First-principles data

We ran LDA on a (001) film of Ni2Cu3 (about 12 Å thick ({110} on the underlying cubic axes)) and found that its E_vac − EF is 5.1 eV.
When an As(P) center (next to 4 Si) in CuSi2P3 (P3m1) (1 in 12) is calculated with PBE+D3 (remark: doubtful: it includes the strain energy of another functional's geometry), the energy of substitution is 0.4 eV.
When PdTaNbSe6 (Cm) is calculated with PBE+D3(BJ), the average spacing between adjacent layers is 6.032 Å.
We ran SevenNet-0 (machine-learned potential) on ordered ZnSe0.5Te0.5 (P3m1) and found that its V/N is 27 Å³/atom.